Calculated properties

1. Pca2_1 Hf$_{0.5}$Zr$_{0.5}$O$_2$ (110) slab in vacuum (8 cation layers), polar axis c, Hf and Zr in alternate planes, with 1 × (3 O replaced by 2 N) on each face per 37 Å² cell: r²SCAN+rVV10 (remark: not checked against measurements) relative change in interlayer spacing from the bulk value for cation layers 1 and 2 (layer 1 at the face with the higher vacuum level) -14.8 %, relative change in interlayer spacing from the bulk value for cation layers 2 and 3 (layer 1 at the face with the higher vacuum level) 2.3 %, relative change in interlayer spacing from the bulk value for cation layers 3 and 4 (layer 1 at the face with the higher vacuum level) 1.3 %, relative change in interlayer spacing from the bulk value for cation layers 4 and 5 (layer 1 at the face with the higher vacuum level) -0.7 %, relative change in interlayer spacing from the bulk value for cation layers 5 and 6 (layer 1 at the face with the higher vacuum level) 3.0 %, relative change in interlayer spacing from the bulk value for cation layers 6 and 7 (layer 1 at the face with the higher vacuum level) -1.3 %